Computed values

With RPBE//rev-vdW-DF2, we obtain for the reaction Rh(Cp)* → Rh* + (Cp)* on Rh(111) (remark: this method puts whole depositions too far uphill) a reaction energy at infinite separation of the adsorbed species of 0.69 eV.